Calculated properties

compound	space group	functional	remark	bulk over shear modulus	longitudinal sound speed [km/s]	transverse sound speed [km/s]	mean sound speed [km/s]	Debye temperature [K]	minimum lattice thermal conductivity [W/(m K)]
orthorhombic SnAlZnSc	Pmmm	r²SCAN	metallic, and in good metals electrons carry most of the heat	1.72	4.99	2.85	3.17	356	0.85
half-Heusler IrTiAs	-	r²SCAN	-	2.65	5.22	2.62	2.94	339	0.88
cubic HgBa	Pm-3m	r²SCAN	metallic, and in good metals electrons carry most of the heat	1.83	2.45	1.38	1.53	138	0.26
Y6BiP3Se2	C2/m	r²SCAN	metallic, and in good metals electrons carry most of the heat	1.52	5.22	3.09	3.42	350	0.75
BeSe	P42/mnm	r²SCAN	-	1.89	5.54	3.09	3.44	390	0.95
monoclinic V₃Sr₂O₉	P2₁/c	r2SCAN+U	-	2.26	5.82	3.07	3.43	432	1.2
tetragonal Al₄Ta₂Y	I4/mmm	r²SCAN	metallic, and in good metals electrons carry most of the heat	1.44	5.87	3.53	3.90	441	1.0
CaMgCu2P2	P-3m1	r²SCAN	-	1.82	5.93	3.34	3.71	433	1.1
tetragonal Pt₂Cr	I4/mmm	r²SCAN	metallic, and in good metals electrons carry most of the heat	2.04	4.67	2.54	2.84	346	0.91
LiTiSi2O6	C2/c	r2SCAN+U	-	1.90	8.06	4.49	5.00	675	2.0
triclinic C₇H₉ClN₄O₂	P-1	r2SCAN+rVV10	-	2.47	3.62	1.86	2.08	294	0.92
CrTa2Se6	C2/m	r2SCAN+rVV10	metallic, and in good metals electrons carry most of the heat	1.73	3.00	1.71	1.90	200	0.45